DFT-PBEsol run on Li2La2Ti3O10 (space group I4/mmm), under biaxial strain of +1.5% in the (110) plane finished: effective mass of electrons = 0.59 mₑ